DFT results

Zn3Cu2Sc2 (C2/m) by r2SCAN+rVV10 => near-Fermi-level density of states (DOS, window half-width ≈ 0.4 eV) 0.552 states/eV per atom
Al9CuAgPt (P4mm), neutral point defect Al_Pt, 48 atoms/cell by PBEsol => near-Fermi-level density of states (DOS, window half-width ≈ 0.4 eV) 0.297 states/eV per atom
WV2 (I4/mmm) by LDA => near-Fermi-level density of states (DOS, window half-width ≈ 0.4 eV) 1.187 states/eV per atom
AlHf4C2Se (P-6m2), point defect Br_Se, 1 of 4 replaced by PBEsol => near-Fermi-level density of states (DOS, window half-width ≈ 0.4 eV) 0.254 states/eV per atom
rock-salt ZrN, point defect Ru_Zr, x_Ru = 3.7% by r2SCAN => near-Fermi-level density of states (DOS, window half-width ≈ 0.4 eV) 0.331 states/eV per atom
Pd4La3Ge4 (C2/m) by r2SCAN => near-Fermi-level density of states (DOS, window half-width ≈ 0.4 eV) 0.614 states/eV per atom
In5Ti2 (P4/mbm), point defect Zr_Ti, x_Zr = 25% by r2SCAN => near-Fermi-level density of states (DOS, window half-width ≈ 0.4 eV) 0.604 states/eV per atom
MnAu3 (Fmmm), neutral Au vacancy (site 2 of 3), 32-atom cell by PBEsol => near-Fermi-level density of states (DOS, window half-width ≈ 0.4 eV) 0.411 states/eV per atom, total magnetic moment per cell 0.000 μ_B, largest atomic spin magnetic moment 4.193 μ_B
Ga3RhCa3Ge2 (P-62m), neutral point defect Ge_Ga, 27 atoms/cell by PBEsol => near-Fermi-level density of states (DOS, window half-width ≈ 0.4 eV) 0.420 states/eV per atom
Zr3MoVRuSi3 (Pm) by PBEsol => near-Fermi-level density of states (DOS, window half-width ≈ 0.4 eV) 0.817 states/eV per atom, spin polarisation of the electronic states near the Fermi level -7.47 %, largest atomic spin magnetic moment 0.765 μ_B, mixing enthalpy with respect to Amm2 Zr3MoRu2Si3 and Amm2 Zr3MoV2Si3 19.34 meV/atom
purple gold (Al2Au) by r2SCAN+rVV10 => near-Fermi-level density of states (DOS, window half-width ≈ 0.4 eV) 0.273 states/eV per atom
SnInRu2 (P4/mmm), neutral point defect V_Sn, 32 atoms/cell by HSE06 => near-Fermi-level density of states (DOS, window half-width ≈ 0.4 eV) 0.464 states/eV per atom
Mo3TiS6Se2 (Pm), neutral point defect Ti_Mo (site 3 of 3), 24 atoms/cell by rVV10 => near-Fermi-level density of states (DOS, window half-width ≈ 0.4 eV) 0.602 states/eV per atom
Sn9Y2Mg (P4/mmm), point defect Hf_Y, 1 of 4 replaced by AM05 => near-Fermi-level density of states (DOS, window half-width ≈ 0.4 eV) 0.493 states/eV per atom
InAuCa (Pnma) by HSE06 => near-Fermi-level density of states (DOS, window half-width ≈ 0.4 eV) 0.359 states/eV per atom
Heusler GaMnCo2, point defect Re_Ga, x_Re = 12.5% by LDA => near-Fermi-level density of states (DOS, window half-width ≈ 0.4 eV) 0.668 states/eV per atom, total magnetic moment per cell 36.07 μ_B, largest atomic spin magnetic moment 2.854 μ_B
Zr4RuPd (P4/mmm), neutral Ru vacancy, 24-atom cell by PBEsol => near-Fermi-level density of states (DOS, window half-width ≈ 0.4 eV) 0.804 states/eV per atom
Heusler Co2MnSi, point defect Ge_Si, 1 of 8 replaced by r2SCAN => near-Fermi-level density of states (DOS, window half-width ≈ 0.4 eV) 0.314 states/eV per atom, spin polarisation of the electronic states near the Fermi level 81.64 %, total magnetic moment per cell 40 μ_B, largest atomic spin magnetic moment 3.199 μ_B
HfVCo4 (F-43m), Zr substituting for Hf, 1 in 4 by PBEsol => near-Fermi-level density of states (DOS, window half-width ≈ 0.4 eV) 1.621 states/eV per atom, spin polarisation of the electronic states near the Fermi level -11.44 %, largest atomic spin magnetic moment 0.430 μ_B
CuNi3CaB (P6/mmm), point defect Mn_Cu, 1 of 6 replaced by r2SCAN => near-Fermi-level density of states (DOS, window half-width ≈ 0.4 eV) 0.370 states/eV per atom, spin polarisation of the electronic states near the Fermi level -3.07 %, total magnetic moment per cell 4.413 μ_B, largest atomic spin magnetic moment 3.989 μ_B
Sn3Pd5Cu3 (Cm) by PBEsol => near-Fermi-level density of states (DOS, window half-width ≈ 0.4 eV) 0.361 states/eV per atom
Pt5InGe (P4/mmm), neutral In vacancy, 28-atom cell by PBEsol => near-Fermi-level density of states (DOS, window half-width ≈ 0.4 eV) 0.685 states/eV per atom
InSc4GeC2 (P-6m2), neutral point defect V_Ge, 32 atoms/cell by r2SCAN => near-Fermi-level density of states (DOS, window half-width ≈ 0.4 eV) 0.423 states/eV per atom
ZnMgCa2N (P4/mmm) by HSE12s => near-Fermi-level density of states (DOS, window half-width ≈ 0.4 eV) 0.479 states/eV per atom, Voigt–Reuss–Hill shear modulus 36.97 GPa, Young's modulus E in the Hill approximation 90.77 GPa, maximum phonon frequency at Γ (simulation cell) 494.1 cm⁻¹, polycrystalline Poisson's ratio ν (Hill average) 0.228, v_L (polycrystal) 5.965 km/s
Pt2YMg4 (P42/mnm), point defect Ag_Mg, 1 of 32 replaced by r2SCAN+SOC => near-Fermi-level density of states (DOS, window half-width ≈ 0.4 eV) 0.482 states/eV per atom
L12 Fe3Ge, point defect Cd_Fe, 1 of 24 replaced by r2SCAN => near-Fermi-level density of states (DOS, window half-width ≈ 0.4 eV) 0.538 states/eV per atom, spin polarisation of the electronic states near the Fermi level -6.16 %, total magnetic moment per cell 57.54 μ_B, largest atomic spin magnetic moment 2.627 μ_B
Al3Cu2Pt3 (P4mm), neutral point defect Al_Cu (next to 8 Al and 4 Pt), 32 atoms/cell by HSE06 => near-Fermi-level density of states (DOS, window half-width ≈ 0.4 eV) 0.291 states/eV per atom
Sn3Pt2 (P63/mmc), point defect Cu_Pt, x_Cu = 25% by HSE06 => near-Fermi-level density of states (DOS, window half-width ≈ 0.4 eV) 0.274 states/eV per atom
Pt2Ti2Mg (P4/mbm), neutral point defect C_i, 30 atoms/cell by HISS => near-Fermi-level density of states (DOS, window half-width ≈ 0.4 eV) 0.343 states/eV per atom
Sc6PAs5 (C2/m) by r2SCAN => near-Fermi-level density of states (DOS, window half-width ≈ 0.4 eV) 0.114 states/eV per atom
RhLaGe2 (Cmcm) by r2SCAN => near-Fermi-level density of states (DOS, window half-width ≈ 0.4 eV) 0.489 states/eV per atom
InBaAs (Pnma), point defect P_As, x_P = 12.5% by HISS => near-Fermi-level density of states (DOS, window half-width ≈ 0.4 eV) 0.117 states/eV per atom